When Ag₄CuIn₃ [P3m1] is calculated with r²SCAN, the volume is 19 Å³/atom.